Calculated properties

| Compound | Case | Functional | Remark | TS energy shift, covered minus clean surface, gas-referenced [eV] |
|---|---|---|---|---|
| elementary step RhCl(CO)2* → Rh(CO)2* + Cl* on the I-precovered (7.6 per nm²) Si-terminated RhSi(011) surface of MnP type, axes b < a < c | 1.58 nm² surface supercell | optB88-vdW//rev-vdW-DF2 | the same calculation in rev-vdW-DF2 missed its lab check on clean surfaces' barriers; the saddle is mainly another motion than the bond's breaking; it binds differently on the clean surface | 3.09 |
| reaction Al(CH3)2Cl* → Al(CH3)2* + Cl* on Al-terminated RuAl(100) precovered with 1.9 dmbd per nm² | 1.61 nm² cell, dmbd: 2,3-dimethylbutadiene | optB88-vdW//rev-vdW-DF2 | the same calculation in rev-vdW-DF2 missed its lab check on clean surfaces' barriers; the barrier may be too high, as the path starts above the reactants' lowest state; the saddle has no imaginary mode on a rigid slab; the clean surface's cell may differ in width | 0.32 |
| surface reaction Ta(CH3)3Cl2(a) → Ta(CH3)2Cl2(a) + CH3(a) on Si-terminated TaSi2(10-12) with Cl preadsorbed at 7.9 atoms nm⁻² | 1.53 nm² surface supercell | r²SCAN+rVV10//rev-vdW-DF2 | the same calculation in rev-vdW-DF2 missed its lab check on clean surfaces' barriers; the surface itself rearranges; counts from the reactant's rearranged layer; the top may be too high, as its layer is in a higher form than the reactant's; may include a further rebuilding of the surface; DFT didn't follow the whole path; it binds differently on the clean surface | 1.51 |
| the reaction Ni(acac)2* → Ni(CH3C(O)CHC(CH2)O)(acac)* + H* on Ni/Si-terminated NiSi(111) precovered with 1.3 acac per nm² | 1.54 nm² cell, acac: acetylacetonate | rev-vdW-DF2 | this method missed its lab check on clean surfaces' barriers; it binds differently on the clean surface | 1.40 |